At the DFT-r2SCAN level, Zr3SnO8 in P-43m, No. 215 shows an oxygen 2p occupation number per atom of 5.0 and an oxygen 2p band centre (filled states only, valence band top at zero) of -2.12 eV.